{"formula": "Sc2WB6", "sg": "P6/mmm", "case": "(21-31) surface", "xc": "r²SCAN", "γ_surf [J m-2]": 2.91}
{"formula": "Zr₂B₂N", "sg": "R3̄m", "case": "(011̄8) slab", "xc": "r²SCAN", "γ_surf [J m-2]": 2.45}
{"formula": "W-phase YMgZn₂", "case": "(110) slab", "xc": "r²SCAN", "γ_surf [J m-2]": 1.23}
{"formula": "Tl₃SbS₃", "sg": "R3m", "case": "(011̄2) slab", "xc": "r2SCAN+rVV10", "γ_surf [J m-2]": 0.30}
{"formula": "Zn₂SnSiAs₄", "sg": "I4̄", "case": "(102) slab", "xc": "r²SCAN", "γ_surf [J m-2]": 0.74}
{"formula": "ZnAl₂GeSb₄", "sg": "I4̄2m", "case": "(110) slab", "xc": "r²SCAN", "γ_surf [J m-2]": 0.62}
{"formula": "SiC", "sg": "P3m1", "case": "(11-21) surface", "xc": "r²SCAN", "remark": "may be polar", "γ_surf [J m-2]": 3.19, "measured": "SiC (hexagonal, P63mc): mean surface energy = 3 J/m²"}
{"formula": "Li₂Ti₄O₉", "sg": "P2₁/m", "case": "(100) slab", "xc": "r²SCAN", "γ_surf [J m-2]": 0.55}